Task: estimate the r²SCAN result for the (010) surface of La4N2O3 [C2/m] (3.7 Å film).
Answer: electron affinity 1.24 eV

Task: estimate the HSEsol result for a Nb substitutional on Te in a sheet of ZrTeS$_4$ (1 in 6) (remark: doubtful).
Answer: VBM depth below vacuum 6.00 eV

Q: What does HSE give for In3Se2S2 [Imma]?
A: The volume per atom is 25.7 Å^3/atom.

Q: What does r2SCAN+D3(BJ)-ATM give for a (11-20)-oriented rhombohedral CuHfNS surface [R-3m] (5.4 Å film)?
A: The electron affinity is 4.27 eV.

Task: estimate the HSE result for monoclinic K$_2$SrZn$_2$Se$_3$S [Cm] (remark: doubtful: the cell and its end members may not have kept one structure).
Answer: energy of mixing ΔE$_{mix}$ (reference states: K$_2$SrZn$_2$S$_4$ and K$_2$SrZn$_2$Se$_4$, both in space group C2/m) 7.639 meV/atom

Q: What does HSE give for a (010)-oriented orthorhombic Sr$_2$HfTe$_4$ surface [Pbam] (19.7 Å film)?
A: The computed smallest direct gap is 1.335 eV.

Task: estimate the r²SCAN result for neutral C at an interstitial site in trigonal Y$_3$Au$_2$Ag$_3$ [P31m] (24-atom cell).
Answer: electronic density of states near the Fermi level (within about 0.4 eV) 0.524 states/eV per atom

Q: What does PET-OMAD-S (machine-learned potential) give for Be2Mg4Te3Se2S [Cm]?
A: The transverse elastic wave velocity in the polycrystal is 2.068 km s⁻¹ and the Θ$_D$ (elastic) is 235.7 K.

Q: What does HSE give for a Cr substitutional on Fe in hexagonal MnFe [P-6m2] (1 in 18)?
A: The ΔE$_{sub}$ is -0.36 eV.

Q: What does SevenNet-0 (machine-learned potential) give for monoclinic KV$_2$Br$_5$Cl [Cm]?
A: The bulk modulus K is 15 GPa.

Q: What does mBEEF give for a neutral Mo vacancy (site 1 of 4) in tetragonal WMo$_7$ [P4/mmm] (32-atom cell, W-rich) (remark: doubtful: it includes the strain energy of another functional's geometry)?
A: The energy of formation is 3.19 eV.

Task: estimate the N12 result for a (001)-oriented tetragonal ZrCo$_4$Ge$_6$ surface [I-42m] (4.3 Å film) (remark: doubtful: it includes the strain energy of another functional's geometry).
Answer: specific surface energy 1.64 J/m2

Task: estimate the GGA-PBEsol result for a neutral Cu-on-Ir antisite defect in cubic Ir$_4$Cu$_3$O$_{12}$ [Im-3] (38-atom cell).
Answer: electronic density of states near the Fermi level (within about 0.4 eV) 0.715 states/eV per atom

Task: estimate the DFT-LDA result for a (11-20)-oriented rhombohedral FePd$_3$ surface [R-3m] (8.2 Å film) (remark: doubtful: it includes the strain energy of another functional's geometry).
Answer: specific surface energy 2.33 J/m2

Task: estimate the DFT-LDA result for trigonal NiCu$_2$ [P-3m1].
Answer: volume per atom 10.5 Å^3/atom

Q: What does PET-MAD-S 1.6 (machine-learned potential) give for tetragonal Ta$_3$Ge$_2$ [P4/mbm]?
A: The volume per atom is 16.4 Å^3/atom.

Q: What does BEEF-vdW give for a C substitutional on O (site 2 of 2) in tetragonal Nb$_4$O$_5$ [P4$_2$/nmc] (1 in 20)?
A: The electronic density of states near the Fermi level (within about 0.4 eV) is 0.397 states/eV per atom.

Q: What does HSE give for TaO [Pm-3m] (remark: doubtful: it includes the strain energy of another functional's geometry)?
A: The ΔE$_f$ is -2.06 eV/atom.

Task: estimate the r²SCAN result for a Ta substitutional on Pt in Cr3Si-type Nb$_3$Pt (1 in 8).
Answer: length of lattice vector a 5.185 Å, average distance from the dopant site to its 12 nearest neighbors 2.902 Å and volumetric strain based on volume per atom 0.828 %

Task: estimate the PBEsol+SOC result for a (110)-oriented cubic MgRuCoGe surface [F-43m] (6.3 Å film).
Answer: E$_{vac}$ − E$_F$ 4.26 eV

Q: What does mBEEF give for a (001) film of HfVO4 (about 10 Å thick ({110} on the underlying tetragonal axes), with Se for the outermost O) (remark: doubtful)?
A: The E$_{vac}$ − E$_F$ is 6.37 eV.

Task: estimate the GGA-PBEsol result for tetragonal Ni$_4$Cu$_3$ [I4/mmm].
Answer: electronic density of states near the Fermi level (within about 0.2 eV) 1.200 states/eV per atom, near-E$_F$ spin polarization -64.73 %, Voigt–Reuss–Hill shear modulus 81.73 GPa, VRH-averaged elastic modulus E 215.9 GPa, second-order elastic constant C$_{11}$ 339.9 GPa and second-order elastic constant C$_{12}$ 96.55 GPa

Task: estimate the GGA-PBEsol result for a neutral Y vacancy (14-fold site) in cubic Y$_4$O [Pm-3m] (35-atom cell).
Answer: electronic density of states near the Fermi level (within about 0.4 eV) 1.117 states/eV per atom

Task: estimate the DFT-LDA result for the (010) surface of Ba3LaO4 [C2/m] (9.4 Å film).
Answer: E$_{vac}$ − E$_F$ 2.53 eV